First-principles data

NaYIr5Ag5 (space group Cmm2) by GGA-PBEsol → longest distance from Na to its first shell of neighbours 2.934 Å
ordered HgS0.5Te0.5 (space group P3m1) by DFT-LDA (remark: without LO-TO splitting) → highest zone-center phonon 248 cm⁻¹